First-principles data

Formula & Space group & Case & Theory & Remark & ΔE_sub [eV] \\
\hline
In3AlAs4 & Pm & Cd at the Al position (Cd_Al) (site 1 of 2), 1 out of 4 & MACE-MPA-0 (machine-learned potential) & - & 0.48 \\
Mg3CdZn4S8 & P3m1 & Bi at the Mg position (Bi_Mg) (site 1 of 3), 1 out of 9 & optB86b-vdW & doubtful: it includes the strain energy of another functional's geometry & 4.10 \\
scheelite-type ScVO4 & I41/a & Ni substituting for V, 1 in 4 & r2SCAN+rVV10 & - & 9.10 \\
Zr5Sn3 & P63/mcm & Al at the Sn position (Al_Sn), 1 out of 12 & PBEsol & - & 0.63 \\
Cu2MnSiSe4 & I-42m & Sb at the Si position (Sb_Si), 1 out of 4 & vdW-DF-cx & doubtful: it includes the strain energy of another functional's geometry & 1.26 \\
HfZrAsP & P63mc & Nb at the Zr position (Nb_Zr), 1 out of 8 & HSE06 & - & 1.43 \\
CsRbCd2Sb2 & P4mm & Li at the Cd position (Li_Cd), 1 out of 8 & PBEsol & - & -0.51 \\
LaCo3CuC & P6/mmm & B substituting for C, 1 in 6 & SCAN+rVV10 & doubtful: it includes the strain energy of another functional's geometry & -0.41 \\
Mg4PdAg2 & R-3m & Hg at the Ag position (Hg_Ag), 1 out of 8 & r2SCAN+SOC & - & -0.46 \\
Sr2VNbO6 & C2/m & Ba at the Sr position (Ba_Sr), 1 out of 6 & r2SCAN & doubtful & 0.21 \\
SrRh6As4 & P-6m2 & Bi at the As position (Bi_As) (9-fold site), 1 out of 12 & MACE-MPA-0 (machine-learned potential) & - & 1.67 \\
CoNi2Cu2 & P-3m1 & Pd substituting for Co, 1 in 7 & r2SCAN & - & 0.30 \\
SrAg2S2 & P-3m1 & Na substituting for Sr, 1 in 9 & PBEsol & - & 2.88 \\
Pt4S3Se3Te2 & P1 & vanadium at the Pt position (next to 5 S and 1 Se), 1 out of 8 & PET-OMat-S (machine-learned potential) & doubtful: it includes the strain energy of another functional's geometry & -0.71 \\
YCu6Ga6 & C2/m & Hg at the Ga position (Hg_Ga) (site 3 of 3), 1 out of 12 & r2SCAN+SOC & doubtful: it includes the strain energy of another functional's geometry & 0.70 \\
CaCuBN & P4/nmm & Pb substituting for Ca, 1 in 8 & HSE06 & - & 4.23 \\
Mo3B2 & P4/mbm & Gd at the Mo position (Gd_Mo) (12-fold site), 1 out of 18 & HSE06 & - & 3.27 \\
SrIn2SnO6 & R3 & Ca at the Sr position (Ca_Sr), 1 out of 4 & r2SCAN+D3(BJ)-ATM & doubtful: it includes the strain energy of another functional's geometry & -0.32 \\
Zn2WO4 & C2/c & Ag substituting for Zn, 1 in 8 & r2SCAN & - & 1.16 \\
YSeF & P21/m & P at the Se position (P_Se) (site 4 of 4), 1 out of 16 & PBEsol & doubtful & 2.91 \\
Ca2Pd4Ge3Si & C222 & Hf at the Ca position (Hf_Ca), 1 out of 6 & HSE06 & doubtful & 1.06 \\
GaS & R-3m & Mo at the Ga position (Mo_Ga), 1 out of 14 & r2SCAN+D3(BJ) & - & 3.11 \\
SrPb2Te3 & C2/m & Sn at the Pb position (Sn_Pb), 1 out of 10 & mBEEF & doubtful: it includes the strain energy of another functional's geometry & 0.48 \\
Co2In3 & P-3m1 & Zn substituting for Co, 1 in 12 & HSE06 & doubtful: it includes the strain energy of another functional's geometry & -1.24 \\